YPd2Ga (space group Pnma), (100) surface, 10.9 Å film; r2SCAN+D3(BJ)-ATM; surface energy per unit area 1.78 J/m2